Computed values

r2SCAN+rVV10 predicts that the (10-1) surface plane of monoclinic Cu2HgSnTe3S (Cm) has a surface formation energy of 0.47 J m⁻².
RPBE gives the (103) surface plane of tetragonal CePd2In6Sn (I4/mmm) a surface formation energy of 0.64 J m⁻².
r2SCAN+rVV10 predicts that the (10-11) surface plane of rhombohedral LuPt2Cu3 (R3m) has a surface formation energy of 1.88 J m⁻².
r2SCAN+rVV10 predicts that the (100) surface plane of triclinic BaGa2SiSe6 (P1) (remark: may be polar) has a surface formation energy of 0.62 J m⁻².
r²SCAN predicts that the (101) surface plane of B27-titanium monoboride has a surface formation energy of 3.04 J m⁻².
r²SCAN gives the (001) surface plane of tetragonal LaRu2Al2B (P4/mmm) a surface formation energy of 1.43 J m⁻².
r2SCAN+rVV10 predicts that the (10-1) surface of RuGa15Bi8P8 (C2) has a surface formation energy of 0.79 J m⁻².
r²SCAN predicts that the (100) surface of La7Cu16CoO32 (P1) has a surface formation energy of 1.15 J m⁻².
r2SCAN+rVV10 predicts that the (010) surface of Ba2BiInS5 (Cmc21) has a surface formation energy of 0.61 J m⁻².
r²SCAN gives the (301) surface of CuAl8 (I4/mmm) a surface formation energy of 0.95 J m⁻².
PBEsol predicts that the (310) surface plane of tetragonal Tb2MgGe2 (P4/mbm) has a surface formation energy of 1.35 J m⁻².
r²SCAN predicts that the (010) surface plane of alpha-dibismuth trimolybdenum dodecaoxide has a surface formation energy of 0.26 J m⁻².
r²SCAN predicts that the (11-20) surface plane of hexagonal Hf5BSb3 (P6_3/mcm) has a surface formation energy of 1.22 J m⁻².
r2SCAN+rVV10 gives the (210) surface plane of monoclinic Zn2Sn2SbAs3 (C2) a surface formation energy of 0.77 J m⁻².
r²SCAN gives the (130) surface plane of tetragonal molybdenum pentoxide (Mo2O5) (I-4) a surface formation energy of 0.79 J m⁻².
r²SCAN gives the (118) surface plane of tetragonal CuGa7As6Te2 (P-4m2) a surface formation energy of 0.60 J m⁻².
r²SCAN gives the (100) surface of Li2SrSnTe4 (I-42m) a surface formation energy of 0.26 J m⁻².
r²SCAN gives the (11-20) surface of Y18Cu6TiSi5S42 (R3) a surface formation energy of 0.68 J m⁻².
r2SCAN+rVV10 gives the (02-21) surface plane of L11 PdPt a surface formation energy of 2.22 J m⁻².
r²SCAN predicts that the (114) surface plane of tetragonal HfNi2Si3 (I4/mmm) (non-spin-polarized) has a surface formation energy of 1.87 J m⁻².
r²SCAN predicts that the (213) surface of Mo5B3 (I4/mcm) has a surface formation energy of 3.01 J m⁻².
r2SCAN+U+rVV10 predicts that the (120) surface plane of orthorhombic calcium titanate (Pnma) has a surface formation energy of 1.53 J m⁻².
r2SCAN+rVV10 gives the (111) surface plane of perovskite-type EuRh3B a surface formation energy of 2.16 J m⁻².
r²SCAN gives the (102) surface of CeHf3O8 (P-1) a surface formation energy of 1.26 J m⁻².
r2SCAN+rVV10 predicts that the (0001) surface plane of trigonal indium sulfide has a surface formation energy of 0.14 J m⁻².
r2SCAN+rVV10 predicts that the (111) surface of Ca2Sn2As3P (C2) (remark: perhaps lowered by a distortion) has a surface formation energy of 0.61 J m⁻².
r²SCAN gives the (011) surface of Na2CuTaSe4 (Fddd) (remark: perhaps lowered by a distortion) a surface formation energy of 0.10 J m⁻².
r²SCAN predicts that the (011) surface plane of triclinic NaLi15Ta16O48 (P-1) has a surface formation energy of 0.79 J m⁻².
r2SCAN+rVV10 predicts that the (112) surface of K2Zn3S4 (Ibam) has a surface formation energy of 0.48 J m⁻².
r²SCAN gives the (101) surface plane of tetragonal TiBe4 (I4/mmm) a surface formation energy of 2.60 J m⁻².
r2SCAN+rVV10 gives the (11-1) surface plane of monoclinic Cd2Si2SbAs3 (C2) a surface formation energy of 0.70 J m⁻².
r²SCAN gives the (210) surface plane of cubic CuAl5Se8 (F-43m) a surface formation energy of 0.47 J m⁻².